Simulation summary

DFT-r2SCAN gives Sc₂MoMn in P4mm a n(Sc 3d) per atom summed over filled states of 1.8, a centre of gravity of the occupied Sc 3d states with respect to the Fermi energy of -1.15 eV, a n(Mo 4d) per atom summed over filled states of 5.5, a centre of gravity of the occupied Mo 4d states with respect to the Fermi energy of -2.09 eV, a n(Mn 3d) per atom summed over filled states of 5.7 and a centre of gravity of the occupied Mn 3d states with respect to the Fermi energy of -2.43 eV.